Simulation summary

MACE-MPA-0+D3(BJ) (machine-learned potential) gives Au2Cs3Cl (space group Immm) a shear modulus (Hill average) of 4.68 GPa, a Young's modulus (Hill average) of 12.45 GPa, a Poisson's ratio (Hill average) of 0.328, a longitudinal speed of sound in a polycrystal of 1.877 km/s, a transverse speed of sound in a polycrystal of 0.949 km/s and an elastic Debye temperature of 89.67 K.
PET-OMat-S (machine-learned potential) predicts that Sn2Zn2LaBa (space group P-3m1) has a shear modulus (Hill average) of 27.25 GPa, a Young's modulus (Hill average) of 67.16 GPa, an elastic constant C11 of 93.87 GPa, an elastic constant C12 of 16.53 GPa, an elastic constant C13 of 28.97 GPa and an elastic constant C33 of 50.03 GPa.
PET-OMat-S (machine-learned potential) gives AuBa2Sb (space group P4/mmm) a shear modulus (Hill average) of 14.00 GPa, a Young's modulus (Hill average) of 36.28 GPa, an elastic constant C11 of 47.92 GPa, an elastic constant C12 of 18.08 GPa, an elastic constant C13 of 23.41 GPa and an elastic constant C33 of 40.12 GPa.
SevenNet-l3i5 (machine-learned potential) predicts that Ag2ZnTiTe4 (space group I-4) has a shear modulus (Hill average) of 9.52 GPa, a Young's modulus (Hill average) of 26.42 GPa, an elastic constant C11 of 47.03 GPa, an elastic constant C12 of 34.84 GPa, an elastic constant C13 of 35.69 GPa and an elastic constant C33 of 47.01 GPa.
PET-MAD-S 1.6 (machine-learned potential) predicts that HfNb5 (space group C2/m) has a shear modulus (Hill average) of 25.56 GPa, a Young's modulus (Hill average) of 71.50 GPa, a Poisson's ratio (Hill average) of 0.399, a longitudinal speed of sound in a polycrystal of 4.005 km/s, a transverse speed of sound in a polycrystal of 1.644 km/s and an elastic Debye temperature of 208.3 K.
SevenNet-l3i5 (machine-learned potential) gives Rh3Nb2V (space group P4/mmm) a shear modulus (Hill average) of 54.18 GPa, a Young's modulus (Hill average) of 150.7 GPa, an elastic constant C11 of 318.9 GPa, an elastic constant C12 of 159.8 GPa, an elastic constant C13 of 205.2 GPa and an elastic constant C33 of 285.2 GPa.
MACE-MPA-0 (machine-learned potential) predicts that CaLaPt2Zn2 (space group P-3m1) has a shear modulus (Hill average) of 20.25 GPa, a Young's modulus (Hill average) of 54.68 GPa, an elastic constant C11 of 113.0 GPa, an elastic constant C12 of 84.05 GPa, an elastic constant C13 of 37.99 GPa and an elastic constant C33 of 60.31 GPa.
PET-OMat-S (machine-learned potential) predicts that Cs2Mg2CuAgSe4 (space group C2/m) has a shear modulus (Hill average) of 8.09 GPa, a Young's modulus (Hill average) of 20.99 GPa, a highest zone-centre vibration of the computed cell of 320.6 cm⁻¹, a Poisson's ratio (Hill average) of 0.298, a longitudinal speed of sound in a polycrystal of 2.541 km/s and a transverse speed of sound in a polycrystal of 1.363 km/s.
PET-OMAD-S (machine-learned potential) predicts that Bi2O2Te (space group Fmmm) has a shear modulus (Hill average) of 35.73 GPa, a Young's modulus (Hill average) of 93.03 GPa, an elastic constant C11 of 151.4 GPa, an elastic constant C12 of 73.04 GPa, an elastic constant C13 of 44.27 GPa and an elastic constant C33 of 102.7 GPa.
PET-OMAD-S (machine-learned potential) gives W5Ta3 (space group Im-3m) a shear modulus (Hill average) of 82.06 GPa, a Young's modulus (Hill average) of 221.9 GPa, an elastic constant C11 of 358.8 GPa, an elastic constant C12 of 196.1 GPa, an elastic constant C44 of 82.56 GPa and a Poisson's ratio (Hill average) of 0.352.
PET-MAD-S 1.6 (machine-learned potential) predicts that AlGaInN3 (space group Cmc21) has a shear modulus (Hill average) of 92.00 GPa, a Young's modulus (Hill average) of 235.2 GPa, a Poisson's ratio (Hill average) of 0.278, a Vickers hardness (empirical estimate) of 13.89 GPa, a longitudinal speed of sound in a polycrystal of 7.244 km/s and a transverse speed of sound in a polycrystal of 4.015 km/s.
PET-OMAD-S+D3(BJ) (machine-learned potential) gives ScAs3Te6 (space group R3m) a shear modulus (Hill average) of 27.62 GPa, a Young's modulus (Hill average) of 70.14 GPa, an elastic constant C11 of 84.92 GPa, an elastic constant C12 of 27.48 GPa, an elastic constant C13 of 38.80 GPa and an elastic constant C33 of 77.07 GPa.
PET-MAD-S 1.6 (machine-learned potential) gives MoNb2TaC4 (space group Pmmm) a shear modulus (Hill average) of 126.6 GPa, a Young's modulus (Hill average) of 325.4 GPa, a Poisson's ratio (Hill average) of 0.286, a longitudinal speed of sound in a polycrystal of 6.623 km/s, a transverse speed of sound in a polycrystal of 3.628 km/s and an elastic Debye temperature of 541.1 K.
GAM predicts that NaKSe (space group P4/nmm) has a shear modulus (Hill average) of 10.79 GPa, a Young's modulus (Hill average) of 27.12 GPa, an elastic constant C11 of 36.53 GPa, an elastic constant C12 of 4.22 GPa and an elastic constant C13 of 13.50 GPa.
PET-OMAD-S (machine-learned potential) gives In7Au4Sb (space group P-43m) a shear modulus (Hill average) of 13.01 GPa, a Young's modulus (Hill average) of 36.76 GPa, an elastic constant C11 of 88.32 GPa, an elastic constant C12 of 61.11 GPa, an elastic constant C44 of 12.63 GPa and a Poisson's ratio (Hill average) of 0.413.
PET-MAD-S 1.6+D3(BJ) (machine-learned potential) gives Na2RbFrOBr2 (space group I4mm) a shear modulus (Hill average) of 8.03 GPa, a Young's modulus (Hill average) of 20.34 GPa, an elastic constant C11 of 33.02 GPa, an elastic constant C12 of 21.91 GPa, an elastic constant C13 of 5.34 GPa and an elastic constant C33 of 16.23 GPa.